Computed values

Sr2Ca4P3At3 [C2/m] was studied in HSE03 (remark: doubtful: it includes the strain energy of another functional's geometry), where its ΔH_mix relative to Sr2PAt (R-3m) and Ca2PAt (R-3m) equals 5.723 meV per atom. Within r2SCAN+D3(BJ), SrCa5P3At3 [Cm] (remark: doubtful: it includes the strain energy of another functional's geometry) is found to have a ΔH_mix relative to Sr2PAt (R-3m) and Ca2PAt (R-3m) of 4.531 meV per atom.